{"compound": "RbVTeO6", "space_group": "P21", "method": "r²SCAN", "calculated density [g/cm³]": 4.75, "decomposition energy ΔEd (compound minus competing phases) [meV/atom]": 10, "cohesive energy of the solid [eV/atom]": 4.62}
{"compound": "BeBrCl", "space_group": "No. 12", "method": "PBE+D3", "static dielectric constant ε0": 3.8}
{"compound": "Na2SiO3", "space_group": "Cmc21", "method": "r²SCAN", "calculated bandgap energy [eV]": 4.64}
{"compound": "LiICl2", "space_group": "No. 166", "method": "r²SCAN+D4", "formation energy from the elements [eV/atom]": -1.11}
{"compound": "TiMo2AlC2 MAX phase", "method": "phonons alone in r²SCAN, at 300 K", "electronic mean free path ℓ at T = 300 K calculated with r²SCAN [nm]": 3.3}
{"compound": "BPS4", "space_group": "No. 23", "method": "the Bethe-Salpeter equation (on r²SCAN's bands)", "Eb^BSE (lowest singlet exciton) [eV]": 0.791, "ΔEST [meV]": 244.4}
{"compound": "lithium magnesium hafnium nitride Li2Mg4Hf9N14", "space_group": "No. 164", "method": "r²SCAN", "formation energy from the elements [eV/atom]": -1.67}
{"compound": "Bi2S2IBr", "space_group": "P21/m", "method": "HSE06+D3", "calculated Eg (direct) [eV]": 1.83, "calculated density [g/cm³]": 6.13, "decomposition energy ΔEd (compound minus competing phases) [meV/atom]": 82}
{"compound": "sodium gold silicide NaAu2Si2", "space_group": "No. 139", "method": "r²SCAN", "volume [Å3/atom]": 18.6}
{"compound": "NaReO4", "space_group": "I41/a", "method": "r²SCAN", "electron effective mass for density of states calculations [m0]": 3.29, "minimum directional electron effective mass [m0]": 2.48, "maximum directional electron effective mass [m0]": 5.67, "energy of the next band above the CBM at the same k-point, relative to the CBM [eV]": 0.29, "density of states effective mass of holes mdh [m0]": 7.61, "lowest hole effective mass in any crystal direction [m0]": 3.85}
{"compound": "sodium gold fluoride NaAuF4", "space_group": "No. 140", "method": "HSE06, on the structure from r²SCAN, of the electrons alone, at long wavelengths", "HSE06 birefringence": 0.043, "n_HSE06": 1.542}
{"compound": "Rb3Ta2NCl10", "space_group": "No. 139", "method": "G0W0 with spin-orbit coupling", "calculated bandgap energy [eV]": 4.99}
{"compound": "Li2GeTe3", "space_group": "No. 36", "method": "HSE", "formation energy from the elements [eV/atom]": -0.61}
{"compound": "barium calcium titanium oxide Ba2CaTi3O9", "space_group": "No. 35", "method": "r²SCAN", "magnetization M [Bohr magnetons per atom]": 0.00}
{"compound": "sodium platinum iodide Na2PtI6", "space_group": "No. 162", "method": "r²SCAN+rVV10", "calculated density [g/cm³]": 4.93, "cohesive energy of the solid [eV/atom]": 2.61}
{"compound": "ZrSCl6", "space_group": "No. 2", "method": "r²SCAN+rVV10", "magnetization M [Bohr magnetons per atom]": 0.00}
{"compound": "intermetallic MgPt7", "space_group": "No. 225", "method": "r²SCAN", "magnetization M [Bohr magnetons per atom]": 0.00}
{"compound": "Li4ICl3", "space_group": "No. 221", "method": "r²SCAN+rVV10", "calculated bandgap energy [eV]": 6.09}
{"compound": "KAg2PS4", "space_group": "No. 121", "method": "DD-r²SCANH with spin-orbit coupling", "difference between the lowest direct and fundamental band gaps (E_dir − Eg) in DD-r2SCANH [eV]": 0.44}
{"compound": "platinum sulfide PtS", "space_group": "No. 131", "method": "HSE", "calculated bandgap energy [eV]": 1.71, "observed": "optical gap 0.8 eV (300 K, direct)"}
{"compound": "silver scandium sulfide AgScS2", "space_group": "No. 160", "method": "G0W0 with spin-orbit coupling", "calculated bandgap energy [eV]": 2.43}
{"compound": "Zn(OH)I", "space_group": "No. 9", "method": "DD-r²SCANH with spin-orbit coupling", "calculated bandgap energy [eV]": 5.36}
{"compound": "WB2Se3S", "space_group": "P3m1", "method": "rev-vdW-DF2", "calculated bandgap energy [eV]": 1.11}
{"compound": "sodium protactinium oxide NaPa3O8", "space_group": "No. 6", "method": "r²SCAN+rVV10", "formation energy from the elements [eV/atom]": -3.61}